Simulation summary

GGA-PBEsol run on AsGa4PSb2 (R3m, rhombohedral), 4.5 GPa finished: wavenumber of the lowest-lying optical phonon at the Brillouin zone centre (negative if imaginary) = 35.40 1/cm
r²SCAN run on CdTe4Zn3 (P-4m2, tetragonal), -1.6% (001) biaxial strain finished: strain-induced change in total energy = 2.993 meV atom⁻¹, half-trace of the in-plane stress tensor (compression negative) = -1.010 GPa